compound & space group & case & method & result \\
\hline
AgCuAl6 & Fm-3m & - & HSE06 hybrid DFT & volume 16.0 Å³ per atom \\
GaZn₂Pd₄Mg & P4/mmm, no. 123 & - & GGA-PBEsol & calculated band gap 0.00 eV \\
AlMn & Pm3̄m, no. 221 & (110) in-plane biaxial strain of +0.8% & DFT-LDA & net moment 0.90 μB per atom \\
Ti4CSb2P & P-3m1 & - & LAK & calculated band gap 0.00 eV \\